PBE+D3 predicts that RbK5Cl6 (space group C2/m, monoclinic) (+1.5% isotropic strain within the (100) plane) has a cell volume per atom of 34.2 Å3/atom.

PW91 gives Au5Cu3Sn8 (space group P-3m1, trigonal) a density of electronic states g(E) within roughly 0.4 eV on either side of the Fermi level of 0.348 states/eV per atom.